{"compound": "Ca2ScWS3O3", "space_group": "P1", "method": "r²SCAN", "remark": "doubtful: a missing or small moment may come from starting with too little spin, or none", "average DOS within approximately ±0.2 eV of the Fermi level [states/eV per atom]": 0.298}
{"compound": "YAu2", "space_group": "I4/mmm", "method": "r2SCAN+rVV10", "average DOS within approximately ±0.2 eV of the Fermi level [states/eV per atom]": 0.342, "mean Fermi velocity ⟨v_F⟩ [10⁵ m/s]": 6.909}